{"compound": "BP", "space_group": "F-43m", "system": "in shear on (111) along [1-10], other stresses relaxed", "method": "DFT (PBEsol)", "remark": "not checked against measurements", "engineering shear strain γ_m corresponding to the stress maximum [%]": 35}
{"compound": "indium (In)", "space_group": "I4/mmm", "system": "bct structure, shear on the (011) plane in the [100] direction, remaining stresses relaxed to zero", "method": "DFT (PBEsol)", "remark": "not checked against measurements; in r2SCAN the structure is unstable, or nearly so, even before it's strained; so low a stress is rough, and there may be a later peak; the functionals may not fail in the same way; earlier instabilities weren't tested; the crystal gives way abruptly", "engineering shear strain γ_m corresponding to the stress maximum [%]": 3.5}
{"compound": "GeTe", "space_group": "R3m", "system": "polar rhombohedral structure, in shear on (11-20) along [-1101], other stresses relaxed", "method": "RPBE", "remark": "not checked against measurements; the structure may change to another form before the highest stress", "engineering shear strain γ_m corresponding to the stress maximum [%]": 10.5}